Calculated properties

formula  case  theory  remark  result
O-precovered Ru(0001) (0.25 ML, hcp sites, 2×2)  Cl atom (bonded to In) of intact adsorbed InCl3, adsorption density 0.99 nm⁻²  r²SCAN on r²SCAN+rVV10 geometries  partly dissociated, with a bond stretched by over 18%; at best metastable, as a reacted form is lower  Bader charge on Cl in the ground state -0.53 e; atoms-in-molecules (AIM) charge on Cl with the core vacancy present and its charge counted 0.07 e; Bader electrons gained by the adsorbate upon core-hole creation (overestimates the charge transfer) 0.71
amorphous SiO2 with 4.1 Si-CH3 per nm²  Cl atom (bonded to Hf; Cl-Hf 2.32 Å; one of 2 alike) of intact adsorbed HfCl4, coverage 0.69 per nm²  r²SCAN on r²SCAN+rVV10 geometries  one small patch, and a learned potential made the glass; at best metastable, as a reacted form is lower  Bader charge on Cl in the ground state -0.60 e; atoms-in-molecules (AIM) charge on Cl with the core vacancy present and its charge counted 0.11 e; Bader electrons gained by the adsorbate upon core-hole creation (overestimates the charge transfer) 0.09; spread of the Cl 2p3/2 initial-state shifts across like atoms (highest minus lowest) 0.13 eV
hydroxylated α-Al2O3(0001), with 15.3 bridging OH per nm²  Cl atom (bonded to Mo; accepting an H bond from O) of intact adsorbed MoOCl4, coverage 0.73 per nm²  r²SCAN on r²SCAN+rVV10 geometries  a bond of the surface opens  Bader charge on Cl in the ground state -0.61 e
Cl-covered Si(100)-p(2×1) with all dimers doubly occupied (one Cl per dimer Si)  surface Cl atom (bonded to Si, and to Hf of the adsorbate; 0.1 Å below the adsorbate-free surface's top heavy atom; one of 2 alike) beside intact adsorbed HfF4, adsorption density 0.85 nm⁻²  r²SCAN on r²SCAN+rVV10 geometries  at best metastable, as a reacted form is lower  Bader charge on Cl in the ground state -0.73 e; atoms-in-molecules (AIM) charge on Cl with the core vacancy present and its charge counted -0.04 e
clean (010) face of orthorhombic NiSi (Pnma, shortest axis b)  Cl atom (bonded to Zr) of intact adsorbed ZrCl4, adsorption density 0.89 nm⁻²  r²SCAN on r²SCAN+rVV10 geometries  the thin slab distorts; the surface is metastable, as it has a lower form; a bond of the surface opens  Bader charge on Cl in the ground state -0.64 e; atoms-in-molecules (AIM) charge on Cl with the core vacancy present and its charge counted 0.00 e; Bader electrons gained by the adsorbate upon core-hole creation (overestimates the charge transfer) 0.62
HfO2(-111) (monoclinic, hydroxylated, 2.3 terminal OH nm⁻² + 2.3 bridging OH nm⁻²)  Cl atom (in Cl4Mo; bonded to Mo, and to Hf of the surface; Cl-Mo 2.50 Å, Cl-surface Hf 2.68 Å; one of 2 alike) of the adsorbed product of the step O-H* + MoCl5 → O-MoCl4* + HCl, adsorption density 0.76 nm⁻²  r²SCAN on r²SCAN+rVV10 geometries  the product may have lower forms  Bader charge on Cl in the ground state -0.63 e; atoms-in-molecules (AIM) charge on Cl with the core vacancy present and its charge counted 0.02 e; Bader electrons gained by the adsorbate upon core-hole creation (overestimates the charge transfer) 0.20; spread of the Cl 2p3/2 initial-state shifts across like atoms (highest minus lowest) 0.15 eV
Ir(111), with a quarter layer of O in fcc hollows (2×2)  Cl atom (bonded to Ir of the surface) of reacted SiH2Cl2 (split into ClHSi (on Ir and O), OH (with O from the slab, with no bond to the surface) and Cl (on Ir)), coverage 0.98 per nm²  r²SCAN on r²SCAN+rVV10 geometries  other products may be lower  Bader charge on Cl in the ground state -0.45 e; atoms-in-molecules (AIM) charge on Cl with the core vacancy present and its charge counted 0.03 e; Bader electrons gained by the adsorbate upon core-hole creation (overestimates the charge transfer) 0.60
amorphous InGaZnO4 surface at a coverage of 6.9 OH per nm²  Cl atom (in Cl3Hf; bonded to Hf; one of 2 alike) of the adsorbed product of the step O-H* + HfCl4 → O-HfCl3* + HCl, adsorption density 0.86 nm⁻²  r²SCAN on r²SCAN+rVV10 geometries  one small patch, and a learned potential made the glass; the surface is metastable, as it has a lower form; the product may have lower forms  Bader charge on Cl in the ground state -0.66 e; atoms-in-molecules (AIM) charge on Cl with the core vacancy present and its charge counted 0.09 e; Bader electrons gained by the adsorbate upon core-hole creation (overestimates the charge transfer) 0.17; spread of the Cl 2p3/2 initial-state shifts across like atoms (highest minus lowest) 0.16 eV
pristine C54 TiSi2(001)  Cl atom (in Cl2Si2; bonded to Si; one of 2 alike) of reacted Si2Cl6 (split into Cl2Si2 (on Si and Ti), 3 × Cl (on Ti) and Cl (on Si and Ti)), adsorption density 0.64 nm⁻²  r²SCAN on r²SCAN+rVV10 geometries  the thin slab distorts; the surface is metastable, as it has a lower form; other products may be lower  Bader charge on Cl in the ground state -0.73 e; atoms-in-molecules (AIM) charge on Cl with the core vacancy present and its charge counted -0.06 e; Bader electrons gained by the adsorbate upon core-hole creation (overestimates the charge transfer) 0.86; spread of the Cl 2p3/2 initial-state shifts across like atoms (highest minus lowest) 0.09 eV